formula, case, theory, remark, partial charge of the attacked magnesium from Bader analysis [e], Bader charge of the leaving oxygen [e], net Bader charge on the reacting molecule's attacking H [e], AIM charge on the hydrogen atom being transferred [e]
non-crystalline MgSiO3, "reaction Mg-O + H2 → Mg-H + H-O of one molecule with one Mg-O bond, representative Mg–O bond of 2.21 Å, attacked Mg 5-coordinated by O, leaving O bonded to 2 Si and 1 Mg at 90° and 120° to the bond, reactant complex with the molecule alongside", r²SCAN+rVV10, a learned potential made the glass; other bonds change too, 1.72, -1.65, 0.04, -0.05